First-principles data

EuMoO4 (I41/a, tetragonal); r2SCAN+U; net magnetization 1.17 μ_B/atom
RbAu3Ga2 (Pnma, orthorhombic); r²SCAN; net magnetization 0.00 μ_B/atom
SrCa11(O2)6F12 (P1, triclinic); r²SCAN; net magnetization 0.00 μ_B/atom
SmMgPd (P-62m, hexagonal); r²SCAN (remark: 4f moments left out); net magnetization 0.00 μ_B/atom
InTi7Si8O28 (C2, monoclinic); r2SCAN+U (remark: the magnetic order is undecided); net magnetization 0.02 μ_B/atom
PdCrSbO6 (P42nm, tetragonal); r²SCAN; net magnetization 0.00 μ_B/atom
Si2ON2 (Cmc21, orthorhombic); r2SCANh; net magnetization 0.00 μ_B/atom
AuGaTe (P-3m1, trigonal); r²SCAN; net magnetization 0.00 μ_B/atom